DFT results

Within rev-vdW-DF2, SiH3Cl adsorbed on Si-terminated CoSi2(111) precovered with 6.3 CH2CHCH2 per nm² (1.12 nm² cell) (remark: the surface itself rearranges; the search may have missed a lower arrangement of the layer) is found to have a length of the Si–H bond in the adsorbed state of 1.49 Å and a length of the Si–Cl bond in the adsorbed state of 2.07 Å.

Within rev-vdW-DF2, SiH3Cl adsorbed on Si-terminated IrSi(011) (axes b < a < c) precovered with 7.6 Si per nm² (1.57 nm² cell) is found to have a length of the Si–H bond in the adsorbed state of 1.49 Å and a length of the Si–Cl bond in the adsorbed state of 2.08 Å.

Within rev-vdW-DF2, SiH4 adsorbed on Si-terminated C54-TiSi2(111) precovered with 10.3 CH3 per nm² (1.36 nm² cell) (remark: the surface itself rearranges; the layer has a lower arrangement that the search missed; may include a further rebuilding of the surface) is found to have a length of the Si–H bond in the adsorbed state of 1.49 Å.